At the r2SCAN level, Zr3Rh2Ag (space group #123) shows a wavelength of the reflectance dip of 460 nm and a reflectance at the dip of 30 %.
At the r2SCAN level, MgIrGe2 (space group #63) shows a wavelength of the reflectance dip of 560 nm and a reflectance at the dip of 46 %.
According to r2SCAN, Sr2AgSi (space group #11) has a wavelength of the reflectance dip of 490 nm and a reflectance at the dip of 38 %.
According to r2SCAN, CaYPtSi3 (space group #44) has a wavelength of the reflectance dip of 560 nm and a reflectance at the dip of 39 %.
At the r2SCAN level, CsCl-type CaHg (space group #221) shows a wavelength of the reflectance dip of 490 nm and a reflectance at the dip of 49 %.
According to r2SCAN, YPd2Ga (space group #194) has a wavelength of the reflectance dip of 500 nm and a reflectance at the dip of 32 %.
At the r2SCAN level, Ti4Mn5Al (space group #123) shows a wavelength of the reflectance dip of 540 nm and a reflectance at the dip of 44 %.
According to r2SCAN, Sc3VO (space group #123) has a wavelength of the reflectance dip of 500 nm and a reflectance at the dip of 42 %.
According to r2SCAN, TiCoNiSn (space group F-43m) has a wavelength of the reflectance dip of 640 nm and a reflectance at the dip of 40 %.
According to r2SCAN, Sc2RhZn (space group #225) has a wavelength of the reflectance dip of 560 nm and a reflectance at the dip of 30 %.
At the r2SCAN level, ScMgRhCu (space group F-43m) shows a wavelength of the reflectance dip of 540 nm and a reflectance at the dip of 42 %.
According to r2SCAN, half-Heusler LiInGe (space group F-43m) has a wavelength of the reflectance dip of 500 nm and a reflectance at the dip of 46 %.
According to r2SCAN, Sr2AgAu4Zn3 (space group #115) has a wavelength of the reflectance dip of 630 nm and a reflectance at the dip of 70 %.
According to r2SCAN, ZrPt9Sn2 (space group #123) has a wavelength of the reflectance dip of 720 nm and a reflectance at the dip of 55 %.
At the r2SCAN+rVV10 level, RaTeSe2 (space group Pm) shows a wavelength of the reflectance dip of 430 nm and a reflectance at the dip of 25 %.
At the r2SCAN+rVV10 level, La6PtSe3S2 (space group #12) shows a wavelength of the reflectance dip of 530 nm and a reflectance at the dip of 13 %.
According to r2SCAN, ScPtAu2 (space group P4mm) has a wavelength of the reflectance dip of 690 nm and a reflectance at the dip of 41 %.
According to r2SCAN+rVV10, Y3Ag3SnSe8 (space group #166) has a wavelength of the reflectance dip of 390 nm and a reflectance at the dip of 28 %.
At the r2SCAN level, TiVCP (space group P-6m2) shows a wavelength of the reflectance dip of 430 nm and a reflectance at the dip of 43 %.
According to r2SCAN+rVV10, BaCu2AlSe4 (space group I222) has a wavelength of the reflectance dip of 710 nm and a reflectance at the dip of 12 %.
At the r2SCAN level, MgPd2Bi (space group #123) shows a wavelength of the reflectance dip of 740 nm and a reflectance at the dip of 60 %.
At the r2SCAN level, Ba3PtAu (space group #65) shows a wavelength of the reflectance dip of 460 nm and a reflectance at the dip of 15 %.
According to r2SCAN, Ti2S3 (titanium sesquisulfide) (space group #163) has a wavelength of the reflectance dip of 650 nm and a reflectance at the dip of 28 %.
According to r2SCAN, YScCu2 (space group Amm2) has a wavelength of the reflectance dip of 420 nm and a reflectance at the dip of 38 %.